Task: estimate the DFT (r2SCAN) result for an O vacancy near the interface of SiO2 on Si(111) (2.2 Å into the amorphous SiO2 from interface 2, at a site bonded to 2 Si) (remark: one site in one model; shallow levels aren't counted).
Answer: thermodynamically stable charge state across the entire band gap of Si 0.00 e